Computed values

α-cristobalite SiO2(101) with 4.9 single silanols per nm², gain peak (mostly the O-H stretch of hydrogen-bonded OH bonded to Si; the lower in wavenumber of 2 such) in the infrared difference spectrum (after less before, reacting groups only, field normal to the surface, 20 cm-1 line width) of the step O-SiMe3* + SiH2(NEt2)2 → O-SiH2(NEt2)* + SiMe3(NEt2) (earlier: SiMe3(NMe2) binds at O-H and loses NMe2 as HNMe2), 1.6 nm² cell; r2SCAN+rVV10 (remark: such values missed their lab check in r2SCAN+rVV10; the product may have lower forms); ω_harm 2960 cm-1
HfO2 in Pca21, Y on Hf's site next to interstitial H, charge -2, C1 symmetry, local vibrational mode: the highest of 3; RPBE at r2SCAN's lattice; harmonic vibrational frequency (96-site supercell, single k-point) 1496 cm-1
β-Si3N4(0001) with 6.0 NH2 and 6.0 NH per nm², band of the antisymmetric Si-N stretch of NH bonded to two Si (2 modes per cell) at the reacting site before the step N-H* + MoCl5 → N-MoCl4* + HCl, 1.5 nm² cell; DFT-PBEsol (remark: such values missed their lab check in r2SCAN+rVV10; less sure, as it couples to atoms that were held); ω_harm (intensity-weighted mean) 928 cm-1
α-gallium(III) nitride, Be_Ga-Si_Ga, charge 0, Cs symmetry, local vibrational mode: the 3rd highest of 9, mainly a stretch of N-Si; HSE06 at r2SCAN's lattice (remark: may lie within the host's longitudinal optical band); harmonic vibrational wavenumber 774 cm-1
H/Si(110) (H-capped everywhere but the reacting site), band of the antisymmetric deformation of GeH3 bonded to Si (4 modes per cell) at the reacting site after the step Ge2H6(g) → GeH3* + GeH3* (at two top atoms that face each other across a trough (bare Si and bare Si)), 1.3 nm² per periodic cell; rev-vdW-DF2 (remark: the product may have lower forms); ω_harm (intensity-weighted mean) 844 cm-1
4H-SiC(0001):OH (1 OH per top Si), band of the Si-O stretch of OH bonded to Si (mixed with the bend of OH bonded to Si; motion of the slab's own bonds; 9 modes per cell) at the reacting site after the step O-H* + HfCl4 → O-HfCl3* + HCl, 1.0 nm² per periodic cell; r2SCAN+rVV10 (remark: an idealized termination; the product may have lower forms); ω_harm (intensity-weighted mean) 888 cm-1; vibrational wavenumber in the harmonic approximation with hydrogen exchanged for deuterium 874 cm-1
bare Ru(0001) surface, band of the Si-H stretch of SiH bonded to three Ru (one mode per cell) at the reacting site before the step SiH2* → SiH* + H* (earlier: SiH4 dissociates at its bond to H, then the fragment gives H to the face), 1.0 nm² per periodic cell; rev-vdW-DF2 (remark: such values missed their lab check in r2SCAN+rVV10; one H had left the Si atom beforehand, which the equation doesn't show); ω_harm 2088 cm-1
amorphous InGaZnO4 with 6.9 OH per nm², band of the O-H stretch of OH bonded to Ga and In (one mode per cell) at the reacting site before the step O-H* + O-HfCl3* → (O)2HfCl2* + HCl (earlier: HfCl4 binds at O-H and loses Cl as HCl), 1.2 nm² cell; DFT-PBEsol (remark: such values missed their lab check in r2SCAN+rVV10; one small patch, and a learned potential made the glass); ω_harm 3679 cm-1
bare Al(111) surface, band of the rock of CH3 bonded to N (the highest in wavenumber of 3 such; one mode per cell) at the reacting site before the step SiMe3* → SiMe2* + Me* (earlier: SiMe3(NMe2) dissociates at its bond to NMe2), 1.1 nm² per periodic cell; r2SCAN+rVV10 (remark: such values missed their lab check in r2SCAN+rVV10); ω_harm 1227 cm-1